Calculated properties

Q: What does r²SCAN+SOC give for In substituting for Sn in PtAu2Sn3 (R-3c) (1 in 12)?
A: The density of states within about 0.4 eV of the Fermi level is 0.369 states/eV per atom.

Q: What does r2SCAN give for a V_{Ge}× center in RhSc₂GeSi (C2/m) (30-atom cell)?
A: The density of states within about 0.4 eV of the Fermi level is 0.601 states/eV per atom.

Q: What does optB88-vdW give for a Pt_{Ru}× center (6-fold site) in Pt₂Ru₃La₈ (P1̄) (26-atom cell)?
A: The density of states within about 0.4 eV of the Fermi level is 0.726 states/eV per atom.

Q: What does r²SCAN-L give for a neutral Pt vacancy (next to 8 Al and 2 Cu) in IrPt2CuAl8 (C222) (36-atom cell)?
A: The density of states within about 0.4 eV of the Fermi level is 0.406 states/eV per atom.

Q: What does r2SCAN give for ordered Ta₀.₁₂₅Nb₀.₈₇₅N (P6̄m2)?
A: The density of states within about 0.4 eV of the Fermi level is 0.184 states/eV per atom and the energy of mixing from NbN and TaN in the P63/mmc structure is -1.877 meV/atom.

Q: What does PBEsol give for Rh3Ni (Pmmm)?
A: The density of states within about 0.4 eV of the Fermi level is 1.556 states/eV per atom.

Task: estimate the PBEsol result for In substituting for Ga (site 1 of 4) in La2AgGa10 (C2/m) (1 in 40).
Answer: density of states within about 0.4 eV of the Fermi level 0.308 states/eV per atom

Task: estimate the PBEsol result for Hg₄Mg₃CaAs₄ (P1).
Answer: density of states within about 0.4 eV of the Fermi level 0.113 states/eV per atom